V$_{5}$BGe$_{3}$ (space group P6$_{3}$/mcm) was studied in LDA, where its density of states within about 0.4 eV of the Fermi level equals 0.760 states/eV per atom.
Within r2SCAN, a neutral Rh vacancy in Ca2RhAl3 (space group R-3m) (24-atom cell) is found to have a density of states within about 0.4 eV of the Fermi level of 0.480 states/eV per atom.
Within PBEsol, an As atom occupying an Au lattice site (As$_{\mathrm{Au}}$) in TiAu$_{4}$ (space group C2/m) (1 of 24 replaced) is found to have a density of states within about 0.4 eV of the Fermi level of 0.583 states/eV per atom.
Er substituting for Ir in intermetallic IrSn (space group P3̄m1, #164) (site fraction 1/18) was studied in PBEsol, where its density of states within about 0.4 eV of the Fermi level equals 0.559 states/eV per atom, its spin polarisation near the Fermi level equals -21.45 %, its net spin moment of the cell equals 2.507 μB and its largest spin moment on one atom equals 2.530 μB.
Within r2SCAN, HfCoPdIn (space group F-43m) is found to have a density of states within about 0.4 eV of the Fermi level of 0.331 states/eV per atom and a largest spin moment on one atom of 1.649 μB.
A Sr atom occupying a Ca lattice site (Sr$_{\mathrm{Ca}}$) in Ca$_{2}$Rh$_{3}$Pt (space group R$\bar{3}$m) (1 of 8 replaced) was studied in MS0, where its density of states within about 0.4 eV of the Fermi level equals 0.738 states/eV per atom.
Within r2SCAN, a neutral Cu-on-Pt antisite (Cu$_{\mathrm{Pt}}$) (site 3 of 4) in Pt$_{9}$CuSn$_{2}$ (space group P4/mmm) (cell size N$_{atoms}$ = 24) is found to have a density of states within about 0.4 eV of the Fermi level of 0.657 states/eV per atom.
A neutral Nb vacancy in NbCrN (space group P4/nmm) (24-atom cell) was studied in OFR2, where its density of states within about 0.4 eV of the Fermi level equals 0.444 states/eV per atom.
Si substituting for Al (6-fold site) in Ba3Mg2Al7 (space group R-3m) (1 in 28) was studied in r²SCAN+SOC, where its density of states within about 0.4 eV of the Fermi level equals 0.423 states/eV per atom.
Al$_{2}$W$_{5}$ (space group R$\bar{3}$m) was studied in PBEsol, where its density of states within about 0.4 eV of the Fermi level equals 0.725 states/eV per atom.
Ba$_{2}$IrO$_{6}$ (space group P6$_{3}$mc) was studied in PBEsol, where its density of states within about 0.4 eV of the Fermi level equals 0.579 states/eV per atom.
A neutral vacancy on the Si sublattice (V$_{\mathrm{Si}}$) (4-fold site) in EuRhSi$_{3}$ (space group I4mm) (cell size N$_{atoms}$ = 25) was studied in HSE06, where its density of states within about 0.4 eV of the Fermi level equals 0.349 states/eV per atom, its spin polarisation near the Fermi level equals 12.26 %, its net spin moment of the cell equals 34.6 μB and its largest spin moment on one atom equals 6.858 μB.
Within PBEsol, Fe$_{2}$PtNi$_{5}$ (space group R3m) is found to have a density of states within about 0.4 eV of the Fermi level of 1.235 states/eV per atom, a spin polarisation near the Fermi level of -50.72 % and a largest spin moment on one atom of 2.689 μB.
Within HSE06, Ru$_{3}$CoAgAl$_{5}$ (space group Cm) is found to have a density of states within about 0.4 eV of the Fermi level of 0.221 states/eV per atom, a spin polarisation near the Fermi level of -1.65 % and a largest spin moment on one atom of 2.472 μB.
Li substituting for Cu in TiNb3Co7Cu (space group R3m) (1 in 4) was studied in r²SCAN+rVV10, where its density of states within about 0.4 eV of the Fermi level equals 1.282 states/eV per atom.
Within HSEsol+SOC, Sc$_{2}$Pd$_{2}$Sn (space group P4/mbm) is found to have a density of states within about 0.4 eV of the Fermi level of 0.376 states/eV per atom.